DFT results

An In atom (neighbours O at 2.07, 2.13, 2.13, 2.14 and 2.20 Å; nearest metal In at 3.21 Å; 2.72 Å from the defect) at an O vacancy holding one H (charge 0; as H on metal; the missing O was bonded to 4 In; nearest metals In at 2.1 Å, In at 2.2 Å, In at 2.6 Å, In at 2.7 Å and Ga at 3.6 Å) in InGaZnO₄ (amorphous, low density, 5.53 g/cm³) was studied in r2SCAN (remark: a learned potential made the glass; this form is never the stable one in HSE06), where its spin-up minus spin-down s-electron count in the atomic PAW sphere equals -0.001 electrons, its atomic p spin population (PAW sphere) equals -0.001 electrons and its spin-up minus spin-down d occupation in the atom's PAW sphere equals 0.000 electrons.